Calculated properties

| Formula | Symmetry | Case | Theory | Remark | Calculated E_gap [eV] | measured |
|---|---|---|---|---|---|---|
| LiNi2Si | - | (110) film, about 10 Å thick, with Mg for the outermost Li | HSE | - | 0.00 | - |
| FeCo5Ga4 | P4/mmm | (110) surface, 6.0 Å film | r²SCAN | - | 0.00 | - |
| Fe₅Si | Cmmm, #65 | (010) surface, t_film = 11.8 Å | PBEsol+DMFT | - | 0.00 | - |
| C40 VSi₂ | P6₂22, #180 | (112̄0) surface, t_film = 5.3 Å | HISS | - | 0.00 | bulk VSi2 (P6222): band gap 0 eV (a metal, no gap) |
| Pb₄Sr₂Te₃Se₃ | C2/m, #12 | - | GLLB-SC | - | 1.66 | - |
| LiNbFeSn | F-43m | - | EV93 | - | 0.68 | - |
| SnPbK₂As₂ | P3m1, #156 | (112̄0) surface, t_film = 10.5 Å | HSE | - | 0.86 | - |
| RbK2Tl3I6 | C2/m | - | TPSS | - | 3.33 | - |
| MoCrCN | P3m1, #156 | (112̄0) surface, t_film = 5.6 Å | GGA-PBEsol | - | 0.00 | - |
| Au₂Ti₂C | R3̄m, #166 | (101̄1) surface, t_film = 10.5 Å | r2SCAN+SOC | - | 0.00 | - |
| Sn₂MoHfSe₈ | C2/m, #12 | 2D sheet, 1 ML | HSE | not the ground state | 0.00 | - |
| SrMgZn | - | (001) film, about 8 Å thick (on the ordered crystal's own axes) | HSE | - | 0.00 | - |
| PtSrBaGe | R3m, #160 | - | HSE | - | 0.00 | - |
| AuCsTe₂Se | C2/c, #15 | (110) surface, t_film = 11.6 Å | LDA | - | 0.44 | - |
| HfTi3C2N2 | R3m | (11-20) surface, 6.1 Å film | GGA-PBEsol | - | 0.00 | - |
| Ni₃CoFe | I4mm, #107 | (110) surface, t_film = 6.9 Å | HSE | - | 0.00 | - |
| In₅NiPd₄ | P4/mmm, #123 | (110) surface, t_film = 9.1 Å | HSE | - | 0.00 | - |
| U4Ir4GaSn | P4/m | - | HISS | - | 0.00 | - |
| 4H-AgI | - | 2D sheet, 2-layer | rVV10 | - | 1.50 | bulk AgI (phase not stated): band gap 2.78 eV |
| TiVO4 | Imm2 | (010) surface, 9.4 Å film | HSE | - | 1.41 | - |
| CsLiHgF6 | P312 | - | HSE | - | 0.00 | - |
| Rh₂TaMg | P4/mmm, #123 | (110) surface, t_film = 10.7 Å | HSE | - | 0.00 | - |
| AlRu₃NbTi | Amm2, #38 | (010) surface, t_film = 8.6 Å | rMS-RPBEl | - | 0.00 | - |
| Rb | - | thin film exposing the (001) face, about 11 Å thick, with sodium in place of the outermost rubidium | HSE | - | 0.00 | - |
| Zr₅Sc₄ | I4/mmm, #139 | (101) surface, t_film = 8.1 Å | MGGAC | - | 0.00 | - |
| CuSc₂Y | - | thin film exposing the (110) face, thickness ≈ 8 Å, indices referred to the ordered cell, Hf substituted for the outermost Sc | HSE | - | 0.00 | - |
| Cs₂NH₅ | Cm, #8 | (010) surface, t_film = 6.6 Å | TASK | doubtful | 3.40 | - |
| Ni₂Pt | I4₁/amd, #141 | (001) surface, t_film = 5.5 Å | HSE | - | 0.00 | - |
| IrLaGe₂ | Cmcm, #63 | - | HISS | - | 0.00 | - |
| Au₂Mg₂Ba₂SiGe₃ | C2, #5 | - | LDA | - | 0.00 | - |
| Ni₂Co₂Hf₄Si₅Ge₃ | Cm, #8 | - | HSE | - | 0.00 | - |
| MoTi₄ | P2₁/m, #11 | (010) surface, t_film = 8.7 Å | HSE | - | 0.00 | - |